{"formula": "CpH adsorbed on bare Mo(110)", "case": "adsorbed without dissociation, 0.89/nm²", "xc": "r²SCAN+rVV10", "E_def,surf [eV]": 0.35, "E(adsorbate in adsorbed geometry) − E(relaxed free adsorbate) [eV]": 2.01, "adsorbate-surface interaction energy E_int at the adsorbed geometry [eV]": -5.17, "nonlocal dispersion contribution to the adsorption energy [eV]": -0.57}
{"formula": "GaCl₃ on pristine hexagonal wurtzite ZnO(10-10)", "case": "adsorbed without dissociation, 0.75/nm²", "xc": "r²SCAN+rVV10", "E_def,surf [eV]": 1.73, "E(adsorbate in adsorbed geometry) − E(relaxed free adsorbate) [eV]": 1.98, "adsorbate-surface interaction energy E_int at the adsorbed geometry [eV]": -6.82, "nonlocal dispersion contribution to the adsorption energy [eV]": -0.48, "adsorption-induced change in zero-point energy [eV]": 0.03, "harmonic wavenumber of the highest-frequency adsorbate mode [1/cm]": 332}
{"formula": "SbMe3 adsorbed on hydroxylated α-Al2O3(0001), with 15.3 bridging OH per nm²", "case": "adsorbed without dissociation, 0.73/nm²", "xc": "r²SCAN+rVV10", "E_def,surf [eV]": 0.04, "E(adsorbate in adsorbed geometry) − E(relaxed free adsorbate) [eV]": 0.01, "adsorbate-surface interaction energy E_int at the adsorbed geometry [eV]": -0.62, "nonlocal dispersion contribution to the adsorption energy [eV]": -0.31}
{"formula": "BCl3 adsorbed on amorphous SiO2 with 4.1 Si-CH3 per nm²", "case": "coverage 0.69 per nm², intact", "xc": "r²SCAN+rVV10", "remark": "one small patch, and a learned potential made the glass; at best metastable, as a reacted form is lower in r2SCAN+rVV10", "E_def,surf [eV]": 0.03, "E(adsorbate in adsorbed geometry) − E(relaxed free adsorbate) [eV]": 0.00, "adsorbate-surface interaction energy E_int at the adsorbed geometry [eV]": -0.46, "nonlocal dispersion contribution to the adsorption energy [eV]": -0.41, "adsorption-induced change in zero-point energy [eV]": 0.02, "harmonic wavenumber of the highest-frequency adsorbate mode [1/cm]": 959}